DFT results

When the reaction CHOH* → CH* + OH* on Mo/Si-terminated tetragonal MoSi2(110) is calculated with rev-vdW-DF2 (remark: not checked against measurements), the reaction energy E_rxn, non-interacting separate adsorbates is -2.00 eV.
We ran PBEsol on Sb incorporated on the Si sublattice where Si-terminated CoSi2(111) meets Ti(0001) in a coincidence lattice (one solute atom per 0.86 nm², matched at 7:12 surface cells, rotated by 10.9°, Ti strained by -2.2% and -2.2%) (remark: not checked against measurements; an idealized interface, with no sites tried inside the Ti; the partner has distorted; the interface was relaxed in a higher electronic state) and found that its solute segregation energy to the energetically preferred site from a substitutional site in bulk CoSi2 (negative if bound) is -0.72 eV.
When a pair made of a Zr atom occupying an Al lattice site and an O atom occupying a N lattice site in AlN (aluminium nitride) (charge 0, spin 1, about Cs symmetry, nucleus: Al with 4 N at 1.84 to 1.90 Å, 3.26 Å from the atom with the most spin, mean of 2 alike) is calculated with r²SCAN on HSE06 geometries (remark: the ground state is unsure), the Voronoi spin population of the atom is 0.012 electrons.
When an ordered monolayer of the amine C4H11N (R-NH2 → RNH2*, R = butyl) on uncoated MgO(100) substrate is calculated with optB88-vdW on rev-vdW-DF2 geometries (remark: not checked against measurements; a small difference, which magnifies errors), the reaction energy per additional molecule as coverage goes from 3.25 to 3.79 nm⁻² (negative if favourable) is -0.4 eV and the reaction energy per additional molecule as coverage goes from 3.79 to 4.55 nm⁻² (negative if favourable) is -1.3 eV.